ωB97M-V//r²SCAN+rVV10 gives the reaction [C2H6N]* + Ru(tmm)(CO)3 → [C2H6N]Ru(tmm)(CO)2* + CO (Ru(tmm)(CO)3 = tricarbonyl(trimethylenemethane)ruthenium) at a full inhibitor layer of (dimethylamino)trimethylsilane (bound by SiMe3(NMe2) → SiC3H9* + C2H6N*; 0.7 per nm²) on amorphous SiO₂ after drying, with exposed, strained Si and a free OH coverage of 1.4 per nm² (1.45 nm² cell) (remark: not checked against measurements; one patch of a glass that a learned potential made; the slab has a lower form) a ΔE_rxn (separated reactants → adsorbed products) of 0.81 eV and a reaction energy to the fully separated products, referenced to the separated reactants of 1.01 eV.

transition-state theory on HSE06-D3(BJ)//r²SCAN+rVV10 predicts that (cyclopentadienyl)indium adsorbed on amorphous HfO2 with 6.7 OH per nm² (1.19 nm² cell) (remark: not checked against measurements; one patch of a glass that a learned potential made) has an activation energy for molecular desorption from the Arrhenius equation at 250 °C of 0.92 eV, a base-10 logarithm of the rate constant for desorption of the intact molecule in s⁻¹ at 150 °C of 4.9, a base-10 logarithm of the rate constant for desorption of the intact molecule in s⁻¹ at 250 °C of 7.0, a base-10 logarithm of the rate constant for desorption of the intact molecule in s⁻¹ at 350 °C of 8.5 and a base-10 logarithm of the rate constant for desorption of the intact molecule in s⁻¹ at 450 °C of 9.4.